Simulation summary

[DFT-r2SCAN] amorphous InGaZnO4 of low density (5.24 g/cm³), O atom (bonded to 2 In, 1 Ga and 1 Zn; 3.01 Å from the defect) at an O vacancy (charge 0; the missing O was bonded to 2 Ga and 1 Zn; nearest metals Zn at 1.4 Å, Ga at 1.7 Å, Ga at 2.8 Å, Ga at 3.6 Å and In at 3.7 Å) (remark: such values missed their lab check; a learned potential made the glass): NQCC C_Q for ¹⁷O = -2.90 MHz, asymmetry parameter η of the electric field gradient tensor = 0.67